According to binary-encounter-Bethe (BEB) theory on G0W0 levels//ωB97X-D3(BJ), gaseous SiFCl2Br (name: bromodichlorofluorosilane) (remark: this method missed its lab check) has a σ_max (total electron-impact ionization) of 13.6 Å².
According to binary-encounter-Bethe (BEB) theory on Hartree-Fock orbitals with an ωB97M-V threshold, gaseous BBr2(SH) (name: dibromo(sulfanyl)borane) (remark: this method missed its lab check) has a σ_max (total electron-impact ionization) of 13.0 Å².
At the binary-encounter-Bethe (BEB) theory on Hartree-Fock orbitals with an ωB97M-V threshold level, gaseous SnMe2(iPr) (name: isopropyldimethyltin) (remark: this method missed its lab check) shows a σ_max (total electron-impact ionization) of 18.5 Å².
According to binary-encounter-Bethe (BEB) theory on G0W0 levels//ωB97X-D3(BJ), gaseous As(CF3) (name: (trifluoromethyl)arsenic) (remark: this method missed its lab check) has a σ_max (total electron-impact ionization) of 8.49 Å².